First-principles data

structurally distorted (100)-oriented cubic TaN with a bare surface, surface Ta atom (bonded to 5 N, and to N of the adsorbate; 0.6 Å below the adsorbate-free surface's top heavy atom) beside intact adsorbed pyrrole, coverage = 0.65/nm2 by r²SCAN on r²SCAN+rVV10 geometries (remark: the thin slab distorts; the surface is metastable, as it has a lower form) → ground-state QTAIM charge of Ta 1.92 e, net Bader charge of the core-ionized tantalum atom, core-hole charge included 1.42 e
gas-phase formation of MoH4 and SiH3Cl from MoH3Cl and SiH4 via ligand exchange by PW6B95-D3(BJ)//ωB97X-D3(BJ) (remark: not checked against measurements; the saddle lies below the separated products) → H(TS) − H(separated reactants) at 298 K on the triplet (S = 1) surface 60.9 kJ/mol
amorphous gallium-zinc oxide (2:1 Ga:Zn), Ga atom (bonded to 4 O; 3.81 Å from the defect) at an O vacancy (charge 0; the missing O was bonded to 2 Ga and 1 Zn; nearest metals Zn at 1.3 Å, Ga at 1.6 Å, Ga at 2.8 Å, Ga at 3.2 Å and Ga at 3.5 Å) by DFT (r2SCAN) (remark: not checked against measurements; a learned potential made the glass; includes a lasting rearrangement of the glass; with the core hole its sign may differ) → Ga 1s BE shift (initial state only) vs. mean Ga BE of the defect-free film 0.24 eV, initial-state gallium 1s core-electron binding energy minus that of the same atom without the defect -0.07 eV
non-crystalline In–Ga–Zn oxide with [In]:[Ga]:[Zn] = 5:1:3, O atom (bonded to 2 In, 1 Ga and 1 Zn; 2.60 Å from the defect) at an O vacancy holding one H (charge -1; as H on metal; the missing O was bonded to 3 In and 1 Zn; nearest metals In at 1.6 Å, In at 2.0 Å, Zn at 2.1 Å, In at 2.7 Å and In at 3.4 Å) by DFT (r2SCAN) (remark: not checked against measurements; a learned potential made the glass; it may ionize in a larger cell; metals trap two of the electrons, and in HSE06 such forms are almost never as stable as charge +1; without the cell's charged background, about 0.2 eV higher per unit of positive charge; with the core hole its sign may differ) → O 1s BE shift (initial state only) vs. mean O BE of the defect-free film -0.04 eV, initial-state oxygen 1s core-electron binding energy minus that of the same atom without the defect -0.02 eV
ZnInGaO4 (R3m), Li on Zn's site, ordered model, charge -1, no free-carrier scattering, 1e20 defects/cm³ by PBEsol (partly with r²SCAN force constants) + T-matrix and Boltzmann transport (remark: the same calculation in r2SCAN missed its lab check on dopants that give free carriers; the defect's scattering is probably a little low; the real, disordered material conducts heat much less well) → phonon thermal conductivity parallel to the c-axis at room temperature 15.7 W m-1 K-1
ZrSi2 (#63), isolated 0.55 nm thick (001) slab, number of atomic layers N = 3 by DFT (r2SCAN) → geometry-optimised interlayer separation (layers 1 and 2 from the top) 1.807 Å, geometry-optimised interlayer separation (layers 2 and 3 from the top) 1.807 Å
substrate-free film of 6 cation layers cut parallel to (0001) from a wurtzite-type ZnO crystal (P63mc), 2 by 2 cell, the positive face taking up 3 Cl⁻ and the negative face the same number of H⁺ for every 36 Å² by PBEsol on r²SCAN+rVV10 geometries (remark: not checked against measurements; unsure, as the film's gap is nearly or fully closed in r2SCAN+rVV10; includes the effect of the field from its faces' net charge; the bare film is only metastable) → ΔE per surface charge pair added by HCl uptake, vs. the bare slab (negative if favorable) -2.021 eV
AlN, pair made of Sc replacing Al and Ti replacing Al, net charge +1 e by DFT (r2SCAN) (remark: such values missed their lab check) → initial-state N 1s core-level shift ΔEB with respect to the perfect crystal for the atom at 1.2 Å from the defect centre 0.99 eV, initial-state N 1s core-level shift ΔEB with respect to the perfect crystal for the atom at 2.0 Å from the defect centre 1.22 eV, N 1s ΔBE (initial state, defective minus perfect crystal, 2-atom average at 2.6 Å from the defect center) 0.23 eV, N 1s ΔBE (initial state, defective minus perfect crystal, 2-atom average at 3.0 Å from the defect center) 0.99 eV, initial-state N 1s core-level shift ΔEB with respect to the perfect crystal for the atom at 3.4 Å from the defect centre 0.29 eV, initial-state N 1s core-level shift ΔEB with respect to the perfect crystal for the atom at 4.3 Å from the defect centre 0.74 eV
β-Ga2O3 (#12), pair made of Al replacing Ga and Ca replacing Ga, charge +1, spin 1, on the Ga site with 6 O at a mean 2.00 Å and the Ga site with 6 O at a mean 2.00 Å, about C1 symmetry by r²SCAN on HSE06 geometries → net unpaired spin on all aluminum atoms combined -0.01 electrons, net unpaired spin on all calcium atoms combined -0.01 electrons, net unpaired spin on all gallium atoms combined -0.03 electrons, net unpaired spin on all oxygen atoms combined 2.05 electrons
the Si vacancy on Si-terminated ThSi2-type LaSi2(101), ideal cut by DFT (r2SCAN) (remark: not checked against measurements; its lowest form is 2 × Si vacancy plus Si adatom; a lower path may exist; a lower form of the defect may exist; may not be converged with the cell's size; uses lower magnetic states in which it wasn't relaxed; another, rearranged cut of this plane is lower; this ideal face wouldn't be stable in equilibrium) → harmonic TST attempt frequency for the hop across [010] 3.4 THz, absolute value of the imaginary vibrational frequency at the transition state, across [010] 3.2 THz
zincblende ZnS(110) surface with one H2S adsorbed per surface Zn atom and 1/3 of the molecules dissociated to SH + H, band of the S-H stretch of weakly hydrogen-bonded SH2 bonded to Zn (the highest in wavenumber of 4 such; one mode per cell), supercell cross-section 1.2 nm² by rev-vdW-DF2 → average length of the stretching bonds 1.376 Å
amorphous Ta2O5 with 4.7 OH per nm², surface O atom (bonded to 2 H and Ta; donating an H bond to O; 2.3 Å below the adsorbate-free surface's top heavy atom) beside the adsorbed product of the step O-H* + O-TaCl4* → (O)2TaCl3* + HCl (earlier: TaCl5 binds at O-H and loses Cl as HCl), coverage 0.79 per nm² by PBEsol ΔSCF on r²SCAN+rVV10 geometries (remark: its lab check passed, but had no case like this; one small patch, and a learned potential made the glass; the surface is metastable, as it has a lower form; the product may have lower forms) → O 1s binding energy (referenced to the vacuum level of the adsorbate-free surface, calibrated to one measured line) 538.60 eV, ΔBE(O 1s) vs. the substrate peak 3.26 eV
RuTi (Pm-3m), Sb migration by the vacancy mechanism, on Ti's site, paired with a vacancy of Ti, rich limits set by the pure elements or spontaneous vacancies, ignoring other compounds by optB86b-vdW on r²SCAN geometries (remark: the same calculation in r2SCAN missed its lab check; diffusion in real samples may be far faster) → Ru-rich activation energy for diffusion via equilibrium vacancies 4.36 eV, Ti-rich activation energy for diffusion via equilibrium vacancies 5.88 eV
reaction Al(C2H5)3* → Al(C2H5)2* + C2H5* on Al/Ir-terminated IrAl(110) precovered with 2.9 CH2CHCH2 per nm², cell cross-section 1.02 nm^2 by harmonic transition-state theory on RPBE//rev-vdW-DF2 (remark: the barrier may be too high, as the path starts above the reactants' lowest state; the layer rearranges into a higher form than its reference, and a lower one may exist; no saddle was found on the path; may be too fast, as any rise to the separated fragments isn't counted) → log10 of the reactive sticking probability at 300 °C, assuming no blocking by the layer -30.3
m-HfO2, pair made of F replacing O and In replacing Hf, charge -2, on the O site with 3 Hf at 2.04 to 2.14 Å, atom: In with 4 O at 2.13 to 2.70 Å, part of the defect by HSE06 ΔSCF on r²SCAN geometries (remark: such values missed their lab check, which had only other elements) → ΔEB(In 3d) relative to In_Hf (q = -1) -0.55 eV
Si0.5Ge0.5(100) with each Si–Ge dimer capped by OH at Si and H at Ge, alternating sides along the row, etch step (*GeH)(*Si)2Si(OH) + HF(g) + H2O(g) → (*GeH)(*Si)2SiF + H2O(g) + H2O(g) (HF replacing OH, with H2O as the proton's relay), silicon atom with starting bonds of 1.66 Å to oxygen, 2.35 and 2.36 Å to silicon and 2.47 Å to germanium, losing the 1.66 Å bond, 1.22 nm² simulation cell by r²SCAN+rVV10 (remark: one random arrangement of the alloy; the saddle covers only part of the step) → Si-F distance at the transition state (a bond that the reaction forms) 1.75 Å, transition-state O-H distance, shorter of the two bonds made 1.00 Å, transition-state O-H distance, longer of the two bonds made 1.52 Å, scissile F–H bond length in the transition structure 1.71 Å, scissile O–H bond length in the transition structure 1.05 Å, scissile Si–O bond length in the transition structure 1.75 Å
one N2 molecule on free-standing graphene with a 16-atom hole (four rings, fused as in pyrene) whose 10 rim atoms are replaced by O by RPBE-D3(0) on r²SCAN+rVV10 geometries (remark: r2SCAN+rVV10 missed its lab check on the few such cases measured) → adsorption energy E_ads in the physisorbed state (negative when bound) -0.117 eV
hydroxylated (0001) face of La2O3 in the hexagonal phase with an areal density of 10.0 OH per nm², band of the O-H stretch of weakly hydrogen-bonded OH bonded to three La (the lower in wavenumber of 2 such; one mode per cell) at the reacting site after the step O-H* + HfCl4 → O-HfCl3* + HCl, supercell cross-section 1.2 nm² by r²SCAN+rVV10 (remark: not checked against measurements; one of several forms of this termination; the product may have lower forms) → infrared intensity per cell for polarization perpendicular to the surface 25 km/mol
amorphous indium-zinc oxide (1:1 In:Zn), Zn atom (bonded to 3 O; to 4 O without the defect; 3.10 Å from the defect) at an O vacancy holding one H (charge -1; as H on metal; the missing O was bonded to 3 In; nearest metals In at 2.1 Å, In at 2.2 Å, In at 2.3 Å, Zn at 3.1 Å and Zn at 3.2 Å) by DFT (r2SCAN) (remark: such values missed their lab check; a learned potential made the glass; it may ionize in a larger cell; metals trap two of the electrons, and in HSE06 such forms are almost never as stable as charge +1) → C_Q (e²qQ/h) of ⁶⁷Zn 12.4 MHz, asymmetry parameter of the nuclear quadrupole interaction 0.12
(001)-oriented silicon strained −3.0% in plane, with its 2×1 surface capped by hydrogen, neutral N atom on Si's site, slab area 2.22 nm² per cell by r²SCAN+rVV10 (remark: includes a rearrangement of the surface; its k-points omit Γ, so the gap may be too wide) → lowest unoccupied level of the slab (with N in the ninth atomic layer, relative to vacuum) -3.97 eV
RuO4 on a GaN(0001) slab with OH on three out of four top Ga atoms and H2O on the others, intact molecule, surface coverage 0.95 nm^-2 by rev-vdW-DF2//r²SCAN+rVV10 (remark: not checked against measurements; the slab has an unscreened polarization field; the surface is metastable, as it has a lower form) → E_ads (negative for stable adsorption) -0.31 eV
non-crystalline In–Ga–Zn oxide with [In]:[Ga]:[Zn] = 1:3:6, Ga atom (bonded to 4 O; 3.06 Å from the defect) at an O vacancy holding two H (charge +2; as one H on metal and a hydroxyl; the missing O was bonded to 1 Ga and 3 Zn; nearest metals Ga at 1.6 Å, Zn at 2.1 Å, Zn at 2.1 Å, Zn at 2.6 Å and In at 3.4 Å) by DFT (r2SCAN) (remark: such values missed their lab check; a learned potential made the glass) → quadrupole interaction constant C_Q of the ⁷¹Ga nucleus -18.6 MHz, asymmetry parameter of the nuclear quadrupole interaction 0.33
monoclinic ZrO2 (P21/c), F on O's site next to Ti on Zr's site, in its lowest form at each charge by hybrid DFT (HSE06) (remark: the supercell may bias an open shell's anisotropy; not checked against measurements) → (+1/0) charge transition level above the VBM at -1.5% hydrostatic volume change 3.469 eV, (+1/0) charge transition level above the VBM at +1.5% hydrostatic volume change 3.403 eV, Fermi level above EV at which the stable charge state changes between +1 and 0, with -2% biaxial strain in the (001) plane 3.656 eV, Fermi level above EV at which the stable charge state changes between +1 and 0, with +2% biaxial strain in the (001) plane 3.298 eV, Fermi level above EV at which the stable charge state changes between +1 and 0, at -1% strain under uniaxial stress along [100] 3.470 eV, Fermi level above EV at which the stable charge state changes between +1 and 0, at +1% strain under uniaxial stress along [100] 3.383 eV
reaction 1/7 Mo5Si3(s) + SiH4(g) → 5/7 MoSi2(s) + 2 H2(g) by RPBE//rev-vdW-DF2 (remark: not checked against measurements) → electronic energy of reaction -0.56 eV, thermodynamic driving force as ΔG of reaction at 200 °C, each gas at 1 bar -1.04 eV, thermodynamic driving force as ΔG of reaction at 300 °C, each gas at 1 bar -1.13 eV, thermodynamic driving force as ΔG of reaction at 400 °C, each gas at 1 bar -1.23 eV